{"formula": "diamond-cubic Ge", "sg": "Fd-3m", "case": "C on Ge's site next to Si on Ge's site, at the measured lattice, charge 0", "xc": "r2SCAN meta-GGA", "Bader charge of Ge (mean over 3 atoms 2.6 Å from the defect's centre) [e]": 0.32, "Bader charge of Ge (mean over 3 atoms 3.0 Å from the defect's centre) [e]": -0.08, "Bader charge of Ge (mean over 6 atoms 4.0 Å from the defect's centre) [e]": -0.01, "Bader charge of Ge (mean over 2 atoms 4.2 Å from the defect's centre) [e]": -0.01, "Bader charge of Ge (mean over 2 atoms 4.8 Å from the defect's centre) [e]": -0.01, "Bader charge of Ge (mean over 3 atoms 5.1 Å from the defect's centre) [e]": 0.01}
{"formula": "wurtzite gallium mononitride", "sg": "P63mc, No. 186", "case": "H interstitial, charge 0, spin 1/2, about C3v symmetry, nucleus: N with 4 Ga at 1.94 to 1.95 Å, 5.18 Å from the atom with the most spin, mean of 3 alike", "xc": "HSE06 hybrid DFT", "remark": "this charge is never the stable one", "principal ¹⁴N hyperfine value (smallest in size) [MHz]": 1.73, "principal ¹⁴N hyperfine value (middle in size) [MHz]": 1.75, "principal ¹⁴N hyperfine value (largest in size) [MHz]": 2.74, "core-polarization part of the isotropic ¹⁴N hyperfine coupling [MHz]": -0.28}
{"formula": "reactant complex of the gas-phase reaction CH3C(O)OH + Si(OH)3(Si(OH)3) → SiH(OH)3 + Si(OH)3(OC(O)(CH3))", "case": "singlet; second reactant: a molecular model of an oxygen vacancy, which is an Si-Si bond; surface modeled: silica", "xc": "ωB97X-D3(BJ)", "Si-O distance (bond that the reaction forms) [Å]": 3.05, "Si-O Mayer bond order (bond that the reaction forms)": 0.03}
{"formula": "amorphous SiO2 with 4.1 OH/nm²", "case": "reaction OH* + iPrOH → OiPr* + H2O (iPrOH = isopropanol), 1.45 nm² supercell", "xc": "optB88-vdW//r2SCAN+rVV10", "remark": "r2SCAN+rVV10 missed its lab check on barriers; one patch of a glass that a learned potential made; the slab has a lower form", "activation barrier (from the adsorbed state) [eV]": 1.55, "transition-state energy (relative to the separated reactants) [eV]": 0.32}